Ba₂NiRuSi₂ (P4̄m2, tetragonal); r2SCAN+rVV10; magnetization M 0.0 μB per atom
AgCrHfS4 (Imma); r2SCAN+SOC; orbital moment of Cr for a-axis magnetisation -0.020 Bohr magnetons
WRu₂Pt₄ (C2/m, monoclinic); r2SCAN; asymmetry parameter of the electric field gradient at W 0.01
La₃Cu₂Au (P3̄m1, trigonal); r2SCAN; Vzz(Au) 1.11 ×10²¹ V/m²; asymmetry parameter of the electric field gradient at Au 0.00
NbN deposited on CdSe (0001); r2SCAN; interface energy E_int 0.73 J m-2
Mn₂PdS₄ (C2/m, monoclinic); r2SCAN+SOC; magnetocrystalline anisotropy K 0.098 MJ/m³; MCA energy 0.037 meV per magnetic atom
Ba₄CaAg (P4/mmm, tetragonal); r2SCAN; volume per atom 51 Å3/atom
Ni₂Rh₄Sn₂B (I4/mmm, tetragonal), point defect Vac_Sn⁰, Sn-rich; r2SCAN (remark: ends as Ni on Sn's site, 4.8 Å from a vacancy of Ni); change in net magnetisation 3.2 Bohr magnetons
Tl₃Cd₂NpSe₆ (C2/m, monoclinic); r2SCAN+rVV10; centre of gravity of the occupied Tl 6s states with respect to the top of the valence band -4.62 eV; centre of gravity of the occupied Cd 4d states with respect to the top of the valence band -8.44 eV
NbRh₄Pt₄ (I4/mmm, tetragonal); r2SCAN; Vzz(Rh) -0.78 ×10²¹ V/m²
Ti₂Pt₉Au (P4/mmm, tetragonal); r2SCAN; abs(CQ) for Au 80.7 MHz; highest zero-field quadrupole resonance frequency of the Au nuclei 40.4 MHz
BaPt₂GeBi (P2₁/m, monoclinic); r2SCAN; Ranganathan–Ostoja-Starzewski anisotropy index 0.34